Calculated properties

[r2SCAN] CuSc2Sb4 in P-4m2, #115: stiffness matrix element C11 = 129 GPa, stiffness matrix element C12 = 70.0 GPa, stiffness matrix element C13 = 46.0 GPa, stiffness matrix element C33 = 107 GPa, stiffness matrix element C44 = 24.2 GPa, stiffness matrix element C66 = 47.0 GPa
[r2SCAN+rVV10] Zn2BaSb2 in Pnma, #62: stiffness matrix element C11 = 65.3 GPa, stiffness matrix element C12 = 25.7 GPa, stiffness matrix element C13 = 36.0 GPa, stiffness matrix element C22 = 94.0 GPa, stiffness matrix element C23 = 31.2 GPa, stiffness matrix element C33 = 92.2 GPa
[r2SCAN] AgPt2Hf in P4/mmm, #123: real part of the dielectric function at 633 nm = 16, imaginary part of the relative permittivity at 633 nm = 17
[HSE06] La3Os2O10 in C2/m: highest Os on-site moment magnitude within atom-centered spheres = 0.87 μ_B, highest O on-site moment magnitude within atom-centered spheres = 0.17 μ_B
[r2SCAN] Ga4Co2Y3 in C2/m, #12: n(Y 4d) per atom summed over filled states = 2.0, DOS-weighted average of E − EF over occupied Y 4d states = -2.09 eV, n(Co 3d) per atom summed over filled states = 7.8, DOS-weighted average of E − EF over occupied Co 3d states = -2.08 eV, n(Ga 4s) per atom summed over filled states = 1.2, DOS-weighted average of E − EF over occupied Ga 4s states = -6.50 eV
[r2SCAN] Mn4WTa in P-3m1, #164: volume per atom = 13.8 A^3/atom
[r2SCAN] Rh5FeMg4 in P4/mmm, #123: n(Fe 3d) per atom summed over filled states = 6.4, DOS-weighted average of E − EF over occupied Fe 3d states = -3.72 eV, n(Rh 4d) per atom summed over filled states = 8.8, DOS-weighted average of E − EF over occupied Rh 4d states = -1.98 eV
[r2SCAN] PdRuTi2 in P4/mmm, #123: partial DOS of Ti 3d states at EF per eV and Ti atom = 1.30, partial DOS of Ru 4d states at EF per eV and Ru atom = 0.38, partial DOS of Pd 4d states at EF per eV and Pd atom = 0.46